Crystal, System, Theory, Remark, (+1/0) charge transition level above the VBM of 4H-SiC [eV]
interstitial C near the interface of SiO2 on 4H-SiC(11-20), "0.9 Å into the amorphous SiO2 from interface 1, bonded to 1 C + 1 O at charge +2, bonded to 1 O at charge -2", r2SCAN, one site in one model; one charge is only metastable; includes a wider rearrangement of the stack; the defect moves or rebonds away from this site; the same calculation in HSE06 missed its lab check, -0.34